Calculated properties

BEEF-vdW predicts that Ru2NaKO6 (C2/c, #15) (remark: not the ground state) has a net moment of 0.20 μB per atom. DFT-HSE06 gives Mn2PbO6(11-20) surface (P-31m, #162) (9.8 Å slab) (remark: not the ground state) a net moment of 0.47 μB per atom. r²SCAN+D3(BJ) predicts that vanadium diselenide (VSe2) (P6_3/mmc, #194) has a net moment of 0.34 μB per atom. DFT-r2SCAN predicts that RuPbTeO6 (P312, #149) has a net moment of 0.22 μB per atom. HISS predicts that Al2Fe3B2(110) surface (Cmmm, #65) (14.2 Å slab) has a net moment of 0.77 μB per atom. DFT-PBEsol predicts that AlCo2Ir(110) surface (P4/mmm, #123) (3.7 Å slab) has a net moment of 0.69 μB per atom. DFT (LDA) gives ZrMn2Ge2(100) surface (I4/mmm, #139) (7.5 Å slab) a net moment of 1.31 μB per atom. DFT-HSE06 predicts that InCoIrHf(110) surface (F-43m, #216) (6.7 Å slab) has a net moment of 0.24 μB per atom. DFT-HSE06 gives Ga2Co3Fe(101) surface (P4/mmm, #123) (8.1 Å slab) a net moment of 1.31 μB per atom. HISS predicts that Pd3Co3Fe2 (P3m1, #156) has a net moment of 1.71 μB per atom. HISS gives the (010) surface of MnFe2Ni3 (Amm2) (3.4 Å film) a net moment of 2.33 μB per atom. PBEsol+U predicts that fluorite neptunium dioxide(110) surface (9.4 Å slab) has a net moment of 1.00 μB per atom. DFT-r2SCAN predicts that a (10-10) film of CoNiGe (about 11 Å thick (on the ordered crystal's own axes), with Pt for the outermost Co) has a net moment of 0.29 μB per atom. v2-sregTM gives a nanosheet of CdVI4 (C2/m, #12) (1-layer slab) a net moment of 0.50 μB per atom. DFT-r2SCAN predicts that Fe3Mn2 (C2/m, #12) (remark: doubtful: the cells may be in different spin or electronic states, so their differences needn't come from the stated change) has a net moment of 1.48 μB per atom. LDA+U gives MnLiF4(010) surface (P2_1/c, #14) (4.6 Å slab) a net moment of 0.67 μB per atom. DFT (LDA) gives ZnCo3 (P4/mmm, #123) a net moment of 1.05 μB per atom. HISS gives a nanosheet of rhombohedral chromium triiodide (layer count 2) a net moment of 0.75 μB per atom. AM05 predicts that Ag3MnSe4 (I-42m, #121) has a net moment of 0.26 μB per atom. HISS gives a film with its surfaces parallel to the (101) planes of Mn2WTa3 (approx. thickness: 12 Å, orientation: {310} (parent cubic basis), substitution: Cr for outermost Mn) a net moment of 0.29 μB per atom. DFT-r2SCAN gives Ni7Co2 (P-31m, #162) a net moment of 0.97 μB per atom. DFT-PBEsol predicts that PtMnF6(10-10) surface (R-3, #148) (6.0 Å slab) (remark: not the ground state) has a net moment of 0.50 μB per atom. DFT-PBEsol gives Mn7Nb6(10-11) surface (R-3m, #166) (8.2 Å slab) a net moment of 0.38 μB per atom. PBEsol+SOC predicts that the (100) surface of Ce2Pd2In (P4/mbm) (3.8 Å film) (remark: doubtful) has a net moment of 0.47 μB per atom.